According to r²SCAN+rVV10 with HSE06 band edges, F-43m InSb(110) on Pm-3m LaAlO3(110) has a valence-band offset (film minus the substrate) of 3.18 eV and a conduction-band offset (film minus the substrate) of -1.60 eV.
At the r²SCAN+rVV10 with HSE06 band edges level, Fm-3m Rb2PtCl6(110) on P42/mnm SnO2(110) shows a valence-band offset (film minus the substrate) of 1.18 eV and a conduction-band offset (film minus the substrate) of 1.34 eV.